First-principles data

HfZrGe2 (Pmc21), (010) surface, 16.0 Å film / rev-vdW-DF2 (remark: doubtful: it includes the strain energy of another functional's geometry) / γ_surf 2.27 J/m2